First-principles data

Crystal	Symmetry	Case	Functional	Remark	Result	measured
HfTi3C2N2	#99	-	r²SCAN	-	atomic volume 10 Å^3/atom	-
Zr6MoAg	#12	(100) face, slab thickness = 9.3 Å	r²SCAN	-	calculated VBM–CBM gap 0.0 eV	-
Ir4Co	-	thin film exposing the (0001) face, around 11 Å thick, {111} surface in the parent cubic setting, substitutional Ru on the outermost Ir sites	LDA+SOC	-	magnetic moment 0.2 μ_B/atom	-
Ti2Te	#139	(110) face, slab thickness = 12.3 Å	HSE	doubtful: it includes the strain energy of another functional's geometry	surface energy γ 1.1 J/m²	-
cubic Laves phase ZrCo2	-	-	rSCAN	-	DOS near EF (about ±0.4 eV) 1.203 states/eV per atom	-
Fe8Co5Ni3	P4mm	Ru substituting for Fe (site 8 of 8), 12.5% Ru	HSE	-	DOS near EF (about ±0.4 eV) 0.291 states/eV per atom; spin polarisation near the Fermi level -22.39 %; net spin magnetic moment per cell 36.77 Bohr magnetons; largest local spin magnetic moment μ_spin 3.444 Bohr magnetons	-
scheelite-type LuVO4	I41/a	(101) surface, 4.5 Å film	r2SCAN+D3(BJ)-ATM	-	CBM depth below vacuum 3.4 eV	-
CaPdSeO6	#149	-	HSE	-	a-axis lattice constant 4.968 Å; c-axis length 5.049 Å; ρ 4.947 g/cm^3; average nearest-neighbor distance ⟨dNN⟩ 1.875 Å; avg. distance from Se to its 6 NNs 1.792 Å	-
ZrCoSi	#62	(001) face, slab thickness = 17.6 Å	SG4	-	work function 3.3 eV	-
Al3BNP3	#1	-	r²SCAN	-	a-axis lattice constant 3.502 Å; b lattice parameter 6.096 Å; c-axis length 6.173 Å; ρ 2.647 g/cm^3; average nearest-neighbor distance ⟨dNN⟩ 1.986 Å; avg. distance from P to its 3 NNs 2.217 Å	-
ZrAgZnSn	#47	Cd on the Sn site, substituted fraction x = 1/8	BEEF-vdW	doubtful: it includes the strain energy of another functional's geometry	energy of substitution 0.6 eV	-
Ir6InAl	#123	Au on the Ir site (next to 4 In and 8 Ir), substituted fraction x = 1/24	GGA-PBEsol	-	energy of substitution 0.0 eV	-
rutile SnO2	P42/mnm	(101) surface, 5.3 Å film	TASK	-	VBM depth below vacuum 7.5 eV	SnO2 (P42/mnm): ionisation energy 7.9 eV (valence band maximum relative to vacuum)
Sc2ZnO4	#160	N on the O site (site 2 of 4), substituted fraction x = 1/16	GGA-PBEsol	-	net spin magnetic moment per cell 1 Bohr magnetons; largest local spin magnetic moment μ_spin 0.529 Bohr magnetons	-
Fe3AuO	#63	N on the O site, substituted fraction x = 1/6	r2SCAN+rVV10	doubtful: it includes the strain energy of another functional's geometry	energy of substitution 2.1 eV	-
Zn2VO4	#74	-	r²SCAN	-	largest local spin magnetic moment μ_spin 0.876 Bohr magnetons	-